First-principles data

r2SCAN on HSE06 geometries gives Mg_B–V_N in h-BN (at the measured lattice, charge -1, spin 1/2, about Cs symmetry, nucleus: B with 3 N at 1.43 Å, 2.42 Å from the atom with the most spin) (remark: in a test radical the isotropic part was over 25% off the all-electron value) an isotropic ¹¹B hyperfine coupling a of 6.64 MHz and an axial ¹¹B hyperfine coupling b (A∥ = a + 2b) of 3.03 MHz.